First-principles data

According to MACE-MPA-0 (machine-learned potential), TiMoMn4 (F-43m) (-0.8% biaxial strain in the (001) plane) has an energy relative to the unstrained cell of 1.200 meV/atom and a mean in-plane stress, positive in tension of -1.926 GPa.
At the DFT (r2SCAN) level, CdSn5Te6 (cadmium tin telluride) (C2/m, no. 12) (+2% biaxial strain in the (001) plane) shows an energy relative to the unstrained cell of 4.842 meV/atom and a mean in-plane stress, positive in tension of 1.233 GPa.
According to DFT-PBEsol, AgAlS2 (silver aluminum sulfide) (Pna21, no. 33) (+3% uniaxial strain along [001], other dimensions held) has an energy relative to the unstrained cell of 7.226 meV/atom and a uniaxial stress, positive in tension of 3.671 GPa.
According to DFT (r2SCAN), MgSiO3 (Pbca, no. 61) (+3% shear strain between [010] and [001]) has an energy relative to the unstrained cell of 2.389 meV/atom and a shear stress of 2.453 GPa.
According to SevenNet-0 (machine-learned potential), BaAuP (P-6m2) (+1.5% uniaxial strain along [0001], other dimensions held) has an energy relative to the unstrained cell of 1.313 meV/atom and a uniaxial stress, positive in tension of 1.037 GPa.
According to PET-OMat-S (machine-learned potential), tetragonal zircon VBiO4 (+1.2% biaxial strain in the (001) plane) has an energy relative to the unstrained cell of 2.249 meV/atom and a mean in-plane stress, positive in tension of 1.956 GPa.
At the MACE-MPA-0 (machine-learned potential) level, K3TaSeTe3 (R3m) (-1% uniaxial strain along [0001]) shows an energy relative to the unstrained cell of 0.274 meV/atom and a uniaxial stress, positive in tension of -0.226 GPa.
According to CHGNet 0.3.0 (machine-learned potential), intermetallic UCuSn (P63/mmc, no. 194) (+1% biaxial strain in the (0001) plane) has an energy relative to the unstrained cell of 0.559 meV/atom and a mean in-plane stress, positive in tension of -0.221 GPa.